compound & symmetry & functional & remark & ΔHf [eV/atom] \\
\hline
Ni2PtMn & C2/m, no. 12 & optB86b-vdW & doubtful: it includes the strain energy of another functional's geometry & -0.07 \\